Calculated properties

compound, space group, theory, remark, formation energy per atom [eV atom⁻¹]
NaLi4NBr2, R-3m, DFT-r2SCAN, -, -1.17
PtAg, Pmmn, mBEEF, -, 0.00
Pb2GeSeTe2, Imm2, optB88-vdW, doubtful: it includes the strain energy of another functional's geometry, -0.35
Rb2HfI6, R-3, vdW-DF, -, -1.65